Compound; Symmetry; System; Method; Isotropic ¹³C hyperfine coupling a [MHz]; Axial ¹³C hyperfine coupling b (A∥ = a + 2b) [MHz]; Net spin on the atom (in its Voronoi cell) [electrons]
4H-SiC; P63mc; C on Si's site next to F on C's site, 4H polytype, charge +2, spin 1/2, on the hexagonal site of Si and the quasi-cubic site of C, about Cs symmetry, nucleus: C with 1 C at 1.57 Å and 3 Si at 1.92 to 1.97 Å, 1.57 Å from the atom with the most spin; DD-PBE0 on HSE06 geometries; -20.9; -0.90; 0.007